[SevenNet-l3i5+D3(BJ) (machine-learned potential)] Bi2TaSbO8 (space group #13): frequency of the lowest Γ-point optical mode (negative values denote imaginary frequencies) = 45.81 cm^-1
[HSE06] TaNi6Sb (space group #123) (remark: without LO-TO splitting): highest phonon wavenumber at q = 0 (without LO–TO splitting) = 256 cm^-1
[PET-OMat-S (machine-learned potential)] Ga2Sn4BiAs (space group #39), +3.6% biaxial strain in the (001) plane, other dimensions held: ΔE vs. the undeformed cell = 20.36 meV per atom, average in-plane normal stress (+ tensile, − compressive) = 2.529 GPa
[PET-MAD-S 1.6 (machine-learned potential)] MgCdSe2 (space group P3m1): cell volume per atom = 27.6 A^3/atom
[MACE-MPA-0+D3(BJ) (machine-learned potential)] CsNaO8BrCl (space group #160): cell volume per atom = 17.3 A^3/atom
[SevenNet-0 (machine-learned potential)] CaMgCd2Al2 (space group P-3m1): Voigt–Reuss–Hill shear modulus = 16.99 GPa, E_VRH = 45.52 GPa, elastic stiffness constant C11 = 91.76 GPa, elastic stiffness constant C12 = 49.16 GPa, elastic stiffness constant C13 = 31.35 GPa, elastic stiffness constant C33 = 49.70 GPa
[PBEsol] Zn3S2Se (space group P-4m2): median photon energy of the optical transitions = 5.777 eV
[r²SCAN] CrRhNi2 (space group F222) (remark: doubtful): longest Cr bond length in the first coordination shell = 2.571 Å
[r²SCAN] CaIn2S4 (space group #97): effective mass of electrons = 0.30 m_e
[TM] Ti2PtAl3 (space group #65) (remark: doubtful: it includes the strain energy of another functional's geometry): E_f = -0.65 eV/atom
[r²SCAN] Tl2MnSiS4 (space group #121): E_f = -0.80 eV/atom
[PBEsol] CoCuAuNi2 (space group P4mm), +0.8% biaxial strain in the (001) plane: DOS within ~0.2 eV of EF = 0.989 states/eV per atom, spin polarisation of the electronic states near the Fermi level = -57.09 %, maximum local spin moment = 1.800 μB, ΔE vs. the undeformed cell = 0.592 meV per atom, average in-plane normal stress (+ tensile, − compressive) = 0.856 GPa
[SOGGA11] NaSrHfNbO6 (space group #216): calculated electronic band gap = 2.74 eV
[r2SCAN+D3(BJ)] C22H12O4 (space group #2): cell volume per atom = 9.7 A^3/atom
[r²SCAN] Mg2MnWO6 (space group #14), spins alternating (001) planes: net magnetic moment μ = 0.00 μB per atom
[r²SCAN] WCrNi (space group Imma), +1% biaxial strain in the (010) plane: cell volume per atom = 12.5 A^3/atom
[r²SCAN] Nb4ZrFe5 (space group #123), at 6 GPa: net magnetic moment μ = 0.47 μB per atom
[SCAN] CaZnCdWO6 (space group #146): median photon energy of the optical transitions = 7.383 eV
[r²SCAN] LaCu2O4 (space group #88): net magnetic moment μ = 0.14 μB per atom
[HSE06] Li7Mg5Ni4Ag2 (space group Cm), -0.5% biaxial strain in the (001) plane: DOS within ~0.4 eV of EF = 0.315 states/eV per atom
[r²SCAN] LiScTe2 (space group Imm2): ΔE relative to the P-3m1 configuration = 42.94 meV per atom
[r²SCAN] Co2B (space group #140), at 5 GPa: unit-cell edge length a = 4.895 Å, c = 4.228 Å, theoretical density = 8.434 g/cm³, mean nearest-neighbour distance = 2.105 Å, shortest Co–X distance (X in the first shell) = 2.105 Å, longest Co bond length in the first coordination shell = 2.681 Å; vs experimental value: Co2B (C16 type, I4/mcm) at ambient pressure: a = 5.016, c = 4.221 Å; Co2B (tetragonal, I4/mcm) at ambient pressure: density = 8.05 g/cm³
[r²SCAN] Sn5SSe5Te4 (space group #156) (remark: doubtful: it includes the strain energy of another functional's geometry): E_f = -0.28 eV/atom
[r²SCAN] AlRu7 (space group Fm-3m): cell volume per atom = 13.6 A^3/atom
[r²SCAN] PtZn2Cu4 (space group #160), on the lattice of NiZn2Cu4: DOS within ~0.2 eV of EF = 0.305 states/eV per atom
[PET-MAD-S 1.6 (machine-learned potential)] Li2MgSiS4 (space group I-4): cell volume per atom = 20.3 A^3/atom
[EAM (force field)] Pd2PtFe5 (space group #65): cell volume per atom = 12.7 A^3/atom
[LDA] V2W4C3N3 (space group #156): cell volume per atom = 9.6 A^3/atom
[TPSS] Pb4SSeTe2 (space group Fmmm) (remark: doubtful: it includes the strain energy of another functional's geometry): ΔE relative to the Pmmm configuration = -34.74 meV per atom
[PET-OMat-S (machine-learned potential)] ScVTa2O8 (space group #3), -3% biaxial strain in the (001) plane: cell volume per atom = 11.3 A^3/atom
[mBJ] In4SiO8 (space group #12), at 4 GPa: effective mass of electrons = 0.33 m_e
[MACE-MPA-0 (machine-learned potential)] CuHgTlTe3 (space group #8), on the lattice of CuHgInTe3: incompressibility = 40 GPa